Calculated properties

- amorphous InGaZnO4 of low density (4.75 g/cm³), O atom (bonded to 1 In and 2 Zn; 3.76 Å from the defect) at an O vacancy (charge +2; the missing O was bonded to 2 Ga and 1 Zn; nearest metals Ga at 2.5 Å, Ga at 2.9 Å, Zn at 3.0 Å, Ga at 3.6 Å and In at 3.8 Å): DFT-r2SCAN (remark: such values missed their lab check; a learned potential made the glass) oxygen-17 quadrupolar coupling C_Q 4.81 MHz, electric-field-gradient (EFG) asymmetry η 0.69